DFT results

A suspended (110)-oriented film, 0.84 nm in thickness, of ZrSi2 (Cmcm) (14 atomic layers, symmetric Si termination, as-cut d12 = 0.37 Å to the subsurface Si layer, T = 300 K, I ∥ [1-10]) was studied in RPBE on rescaled r2SCAN geometries (remark: not checked against measurements), where its width-normalized ballistic conductance equals 2.66 G₀/nm, its ballistic conductance per unit cross-sectional area equals 0.245 ×10¹⁵ S/m², its conductance per unit cross section relative to bulk in the ballistic limit equals 1.06 and its conductivity ratio σ/σ_bulk assuming equal, constant relaxation times equals 0.567.
Within PBEsol on rescaled r2SCAN geometries, a suspended (10-10)-oriented film, 3.05 nm in thickness, of TaN (P-6m2) (asymmetric slab of 24 atomic layers, Ta-terminated top surface, T = 300 K, transport along [1-210]) (remark: not checked against measurements) is found to have a width-normalized ballistic conductance of 10.8 G₀/nm, a ballistic conductance per unit cross-sectional area of 0.275 ×10¹⁵ S/m², a conductance per unit cross section relative to bulk in the ballistic limit of 5.93 and a conductivity ratio σ/σ_bulk assuming equal, constant relaxation times of 6.06.
Within PBEsol + non-self-consistent spin-orbit coupling on rescaled r2SCAN geometries, a free-standing 0.63 nm thick (110) film of PtAl2 (Fm-3m) (3 atomic layers, 300 K, current along [1-10]) (remark: not checked against measurements) is found to have a width-normalized ballistic conductance at ΔEF = -0.2 eV of 4.83 G₀/nm, a width-normalized ballistic conductance at ΔEF = -0.1 eV of 5.30 G₀/nm, a width-normalized ballistic conductance at ΔEF = +0.1 eV of 4.40 G₀/nm and a width-normalized ballistic conductance at ΔEF = +0.2 eV of 4.07 G₀/nm.
Within PBEsol on rescaled r2SCAN geometries, a suspended (111)-oriented film, 0.71 nm in thickness, of Ag (Fm-3m) (3 layers of atoms, upper face decorated with ordered chlorine adatoms (6.9 nm⁻²), J ∥ [10-1], T = 300 K) (remark: not checked against measurements; the adsorbed atoms are so close that they probably repel and overlap) is found to have a width-normalized ballistic conductance of 5.96 G₀/nm, a ballistic conductance per unit cross-sectional area of 0.658 ×10¹⁵ S/m², a conductance per unit cross section relative to bulk in the ballistic limit of 0.711, a conductivity ratio σ/σ_bulk assuming equal, constant relaxation times of 0.442 and a ballistic conductance ratio G/G_clean (same crystallographic direction) of 0.667.